First-principles data

La2B3C (space group Imm2) | r2SCAN | density of states within about 0.2 eV of the Fermi level 0.330 states/eV per atom
SrLuZn2Ga2 (space group P-3m1) | r2SCAN | density of states within about 0.2 eV of the Fermi level 0.368 states/eV per atom | Drude plasma energy (mean over directions) 4.164 eV | Drude plasma energy (in the basal plane) 4.484 eV | Drude plasma energy (along c) 3.435 eV | resistivity times mean free path, ρλ (mean over directions) 18.72 10⁻¹⁶ Ω m² | resistivity times mean free path, ρλ (in the basal plane) 16.44 10⁻¹⁶ Ω m²
Rh7Ga (space group Fm-3m), +2.4% uniaxial strain along [001] | PBEsol | density of states within about 0.2 eV of the Fermi level 1.056 states/eV per atom | energy relative to the unstrained cell 6.517 meV/atom | uniaxial stress, positive in tension 6.292 GPa
NbTaAl$_{6}$ (space group P4/mmm, #123) | PBEsol (remark: doubtful: the average over energy may be far from the value at the Fermi level itself, and can even change the other way) | density of states within about 0.2 eV of the Fermi level 0.142 states/eV per atom
IrPtNi$_{2}$Ge$_{2}$ (space group P4mm, #99) | MS-B86bl | density of states within about 0.2 eV of the Fermi level 0.485 states/eV per atom
Nb$_{5}$In (space group P4/mmm, #123) | optB88-vdW | density of states within about 0.2 eV of the Fermi level 0.818 states/eV per atom
HfCu4Ga (space group F-43m) | WC | density of states within about 0.2 eV of the Fermi level 0.577 states/eV per atom
NbCo$_{2}$Zn (space group Fm-3m, #225), (001)-plane biaxial strain: +2.4%, cell clamped out of plane | optB88-vdW | density of states within about 0.2 eV of the Fermi level 0.671 states/eV per atom | mean Fermi velocity 2.253 10⁵ m/s | spin polarisation near the Fermi level 56.52 % | largest spin moment on one atom 0.550 μB